Computed values

VTa3B4 in Pmm2 by MACE-MPA-0 (machine-learned potential) => V/N 10.8 Å3/atom
LaMnAl₆ in P4/mmm, No. 123, alternating spin-up and spin-down (001) planes by PBEsol+SOC => magnetic moment per atom 0.00 Bohr magnetons per atom
beta-NbPt₃, under 5 GPa pressure by DFT-r2SCAN => electronic density of states near the Fermi level (within about 0.4 eV) 0.467 states/eV per atom
Mg₂GeO₄ in Fd3̄m, No. 227 by DFT-HSE06 => heat of formation -2.47 eV/atom
Mo3SSe5 in Cm, +0.75% biaxial strain in the (001) plane by MACE-MPA-0+D3(BJ) (machine-learned potential) => V/N 20.0 Å3/atom
Bi₃Se₄ in R3̄m, No. 166, under 0.5 GPa pressure by r²SCAN+D3(BJ) => relative volume variation -1.507 %
AgAuAl2S4 in P2221, on the lattice of AgAuGa2S4 by DFT (LDA) (remark: doubtful) => hole eff. mass (directional harmonic avg.) 0.725 m₀
In₃Se₄ in R3̄m, No. 166, -3.6% [11̄00] uniaxial strain by rVV10 => V/N 26.1 Å3/atom